Simulation summary

Task: estimate the MACE-MPA-0 (machine-learned potential) result for O(N) in tetragonal Zr2CN (P4/mmm) (sublattice concentration 1/8).
Answer: substitution energy -1.96 eV

Task: estimate the PBE+D3(BJ) result for Sb(W) (site 2 of 2) in hexagonal W3HfS8 (P-6m2) (sublattice concentration 1/9).
Answer: substitution energy 4.42 eV

Q: What does r²SCAN give for vanadium at the W position in trigonal ordered W0.25Mo0.75N (P-3m1) (sublattice concentration 1/4)?
A: The substitution energy is -2.17 eV.

Task: estimate the rev-vdW-DF2 result for As(S) (site 1 of 4) in hexagonal TaMo3S8 (P-6m2) (sublattice concentration 1/24) (remark: doubtful: it includes the strain energy of another functional's geometry).
Answer: substitution energy 2.57 eV

Task: estimate the PET-OMat-S+D3(BJ) (machine-learned potential) result for Zn(Ga) (site 2 of 4) in trigonal ordered GaTe0.25Se0.75 (P3m1) (sublattice concentration 1/16).
Answer: substitution energy 0.46 eV

Task: estimate the rev-vdW-DF2 result for P(Se) (next to 2 Sn and 1 Ta) in monoclinic TaSnS2Se2 (Pm) (sublattice concentration 1/8).
Answer: substitution energy 1.27 eV

Q: What does r²SCAN give for Al(Hf) in rhombohedral Mg2GeHfO6 (R3) (sublattice concentration 1/4) (remark: doubtful)?
A: The substitution energy is 4.19 eV.

Q: What does PET-MAD-S 1.6 (machine-learned potential) give for Bi substituting for Sn (next to 3 Ge and 1 Sn) in Sn2SiGe3 (P3m1) (1 in 12)?
A: The substitution energy is 0.76 eV.

Task: estimate the PET-MAD-S 1.6 (machine-learned potential) result for Cl(Se) in orthorhombic Se (elemental selenium) (Pbam) (sublattice concentration 1/32) (remark: doubtful: it relaxed to a cell whose proportions differ from the given one's by over 8%).
Answer: substitution energy -0.34 eV

Q: What does PET-OMat-S (machine-learned potential) give for P(S) (site 1 of 2) in monoclinic Cd3SSe2 (Cm) (sublattice concentration 1/6)?
A: The substitution energy is 1.65 eV.

Task: estimate the SevenNet-0 (machine-learned potential) result for Ge(P) in tetragonal Al4P2AsSb (P-42m) (sublattice concentration 1/8).
Answer: substitution energy 1.25 eV

Q: What does r²SCAN give for Pb(Bi) in orthorhombic Bi2Al4O9 (Pbam) (sublattice concentration 1/4)?
A: The substitution energy is 1.58 eV.

Task: estimate the r²SCAN result for In substituting for Si in Ge3Si3N8 (P-6) (1 in 6) (remark: doubtful: it includes the strain energy of another functional's geometry).
Answer: substitution energy 5.67 eV

Task: estimate the GGA-PBEsol result for Ge(Ga) in rhombohedral InGaZnO4 (indium gallium zinc oxide) (R3m) (sublattice concentration 1/4).
Answer: substitution energy 1.54 eV

Task: estimate the SevenNet-0+D3(BJ) (machine-learned potential) result for Ti substituting for Sb (site 2 of 4) in Sb4S5Se (P1) (1 in 12).
Answer: substitution energy -3.03 eV

Q: What does LDA give for Sb(Nb) in trigonal NbWS2Se2 (P3m1) (sublattice concentration 1/4) (remark: doubtful: it includes the strain energy of another functional's geometry)?
A: The substitution energy is 4.60 eV.

Q: What does PET-OMat-S (machine-learned potential) give for Mo(Nb) in L21 NbNi2Al (sublattice concentration 1/8)?
A: The substitution energy is 0.97 eV.

Task: estimate the MACE-MPA-0 (machine-learned potential) result for B substituting for C (site 4 of 4) in Si8C5Ge3 (P-4) (1 in 10).
Answer: substitution energy -0.13 eV

Task: estimate the r²SCAN result for Zn(Si) (site 1 of 2) in orthorhombic TiNiSi2 (Pmm2) (sublattice concentration 1/16).
Answer: substitution energy -0.14 eV

Task: estimate the GGA-PBEsol result for Mg(Li) (site 2 of 3) in tetragonal Li6O2ClBr (P4/mmm) (sublattice concentration 1/18).
Answer: substitution energy 2.40 eV

Q: What does LDA give for Ta(Nb) in orthorhombic NbMoS4 (Pmma) (sublattice concentration 1/4) (remark: doubtful: it includes the strain energy of another functional's geometry)?
A: The substitution energy is 0.05 eV.

Task: estimate the PET-OMAD-S (machine-learned potential) result for Zr(Ti) in tetragonal Ti2WAl9 (P4/mmm) (sublattice concentration 1/4).
Answer: substitution energy -0.34 eV

Task: estimate the LDA result for Ta(V) in body-centered cubic vanadium metal (sublattice concentration 1/32) (remark: doubtful: it includes the strain energy of another functional's geometry).
Answer: substitution energy 0.26 eV

Q: What does r2SCAN+rVV10 give for Se(Cl) in tetragonal ordered CsCl0.5Br0.5 (P4/mmm) (sublattice concentration 1/8) (remark: doubtful: it includes the strain energy of another functional's geometry)?
A: The substitution energy is 3.48 eV.

Task: estimate the GGA-PBEsol result for Pb(Al) in monoclinic Sr2AlTaO6 (strontium aluminum tantalate) (C2/m) (sublattice concentration 1/4) (remark: doubtful).
Answer: substitution energy 8.80 eV

Q: What does GGA-PBEsol give for O substituting for N (next to 1 Al and 3 Ga) in GaAlN2 (P3m1) (1 in 18)?
A: The substitution energy is -0.40 eV.

Q: What does SevenNet-0 (machine-learned potential) give for In substituting for Ge in Ru4GeSi3 (R3) (1 in 4)?
A: The substitution energy is 0.88 eV.

Task: estimate the GGA-PBE result for S substituting for N (next to 6 Ti) in Ti2NbN3 (P-3m1) (1 in 12).
Answer: substitution energy 2.34 eV

Task: estimate the GGA-PBE result for Zn(Ga) (site 3 of 4) in triclinic Li2Ga2AlGe (P1) (sublattice concentration 1/8) (remark: doubtful: it includes the strain energy of another functional's geometry).
Answer: substitution energy 0.40 eV

Task: estimate the r²SCAN result for La(Y) in cubic YB6 (yttrium hexaboride) (Pm-3m) (sublattice concentration 1/8) (remark: doubtful: it includes the strain energy of another functional's geometry).
Answer: substitution energy -1.11 eV

Task: estimate the PET-OMat-S (machine-learned potential) result for Sn substituting for Si in Zn2SiO4 (I-42d) (1 in 4).
Answer: substitution energy 4.52 eV

Q: What does MACE-MPA-0+D3(BJ) (machine-learned potential) give for Sn(Bi) (site 3 of 5) in trigonal Bi5SbSe6 (P3m1) (sublattice concentration 1/15)?
A: The substitution energy is -0.06 eV.